Calculated properties

compound, system, theory, remark, result
"Si(100)-(2×1), with one H on each dimer atom", "surface Si atom (bonded to H and 2 Si, and to N of the adsorbate; 0.1 Å above the adsorbate-free surface's top heavy atom) beside reacted Co(CO)3(NO) (inserted into a surface Si-Si bond), coverage 0.85 per nm²", HSE06 ΔSCF on r2SCAN+rVV10 geometries, "its lab check passed, but had no case like this; other products may be lower", "Si 2p3/2 binding energy (referenced to the vacuum level of the adsorbate-free surface, calibrated to one measured line) 104.64 eV; ΔE_B(Si 2p3/2) relative to the substrate line 0.73 eV"
uncovered (111) face of CoSi2 with a terminal silicon–cobalt–silicon trilayer, "surface Si atom (bonded to 3 Co, and to O of the adsorbate; 0.1 Å above the adsorbate-free surface's top heavy atom) beside intact adsorbed HCHO, 0.91 nm⁻² coverage", r2SCAN ΔSCF on r2SCAN+rVV10 geometries, "its lab check passed, but had no case like this", "silicon 2p3/2 electron binding energy below the Fermi level after calibration against a single experimental peak 99.54 eV; ΔE_B(Si 2p3/2) relative to the substrate line 0.15 eV; Si 2p3/2 core-level shift excluding final-state screening, relative to the same line of the substrate 0.21 eV; core-hole screening contribution to the Si 2p3/2 BE shift relative to the substrate signal -0.06 eV"
α-quartz SiO2(0001) with 9.7 geminal silanols per nm², "surface Si atom (bonded to 3 O, and to O of the adsorbate; 1.0 Å below the adsorbate-free surface's top heavy atom) beside reacted atomic O (turned into HO2 (with OH from the slab, on Si)), coverage 0.70 per nm²", PBEsol ΔSCF on r2SCAN+rVV10 geometries, "its lab check passed, but had no case like this; other products may be lower", "Si 2p3/2 binding energy (referenced to the vacuum level of the adsorbate-free surface, calibrated to one measured line) 108.39 eV; ΔE_B(Si 2p3/2) relative to the substrate line -0.05 eV"
"clean NiSi(010) (Pnma setting, b the shortest axis)", "surface Si atom (bonded to 4 Ni and Si, and to C of the adsorbate; 0.1 Å below the adsorbate-free surface's top heavy atom) beside intact adsorbed W(CO)6, 0.89 nm⁻² coverage", RPBE ΔSCF on r2SCAN+rVV10 geometries, "its lab check passed, but had no case like this; the thin slab distorts; the surface is metastable, as it has a lower form; a bond of the surface opens", silicon 2p3/2 electron binding energy below the Fermi level after calibration against a single experimental peak 99.47 eV; ΔE_B(Si 2p3/2) relative to the substrate line -0.21 eV
amorphous Al2O3 surface with OH at an areal density of 7.2 nm⁻², "Si atom (bonded to 4 F, and to O of the surface) of intact adsorbed SiF4, 0.90 nm⁻² coverage", PBEsol ΔSCF on r2SCAN+rVV10 geometries, "its lab check passed, but had no case like this; one small patch, and a learned potential made the glass; the surface is metastable, as it has a lower form; a bond of the surface opens", "Si 2p3/2 binding energy (referenced to the vacuum level of the adsorbate-free surface, calibrated to one measured line) 109.18 eV"
clean (0001) surface of β-Si3N4, "surface Si atom (bonded to 3 N, and to C of the adsorbate; 0.3 Å below the adsorbate-free surface's top heavy atom) beside the adsorbed product of the step SiMe3(NMe2) → SiMe3* + NMe2*, 0.67 nm⁻² coverage", r2SCAN ΔSCF on r2SCAN+rVV10 geometries, "its lab check passed, but had no case like this; the surface is metastable, as it has a lower form; the product may have lower forms", "Si 2p3/2 binding energy (referenced to the vacuum level of the adsorbate-free surface, calibrated to one measured line) 107.27 eV; ΔE_B(Si 2p3/2) relative to the substrate line 0.46 eV; Si 2p3/2 core-level shift excluding final-state screening, relative to the same line of the substrate 0.58 eV; core-hole screening contribution to the Si 2p3/2 BE shift relative to the substrate signal -0.12 eV"
adsorbate-free Ru(0001), "Si atom (in C6H14NSi; bonded to N, and to 3 Ru of the surface) of reacted SiH3(NiPr2) (split into C6H14NSi (on Ru) and 3 × H (on Ru)), 0.99 nm⁻² coverage", r2SCAN ΔSCF on r2SCAN+rVV10 geometries, "its lab check passed, but had no case like this; other products may be lower", silicon 2p3/2 electron binding energy below the Fermi level after calibration against a single experimental peak 99.12 eV
"bare, unpassivated (001) surface of the C54 polymorph of TiSi2", "surface Si atom (bonded to 4 Ti, and to Ge of the adsorbate; 0.1 Å above the adsorbate-free surface's top heavy atom) beside reacted GeH4 (split into GeH3 (on Si and Ti) and H (on Si and Ti)), 0.64 nm⁻² coverage", PBEsol ΔSCF on r2SCAN+rVV10 geometries, "its lab check passed, but had no case like this; the thin slab distorts; the surface is metastable, as it has a lower form; other products may be lower", silicon 2p3/2 electron binding energy below the Fermi level after calibration against a single experimental peak 99.50 eV; ΔE_B(Si 2p3/2) relative to the substrate line 0.34 eV